{"compound": "NbV2Al2", "space_group": "#12", "method": "r²SCAN + spin-orbit coupling", "MAE per unit volume [MJ/m³]": 0.080, "E_MAE [meV per magnetic atom]": 0.019}
{"compound": "CoPt4Cu5", "space_group": "#2", "method": "r²SCAN + spin-orbit coupling", "MAE per unit volume [MJ/m³]": 0.37, "E_MAE [meV per magnetic atom]": 0.30, "magnetocrystalline anisotropy field μ₀H_A [T]": 3.8, "hardness parameter κ": 2.78, "upper limit of the energy product [kJ/m³]": 12}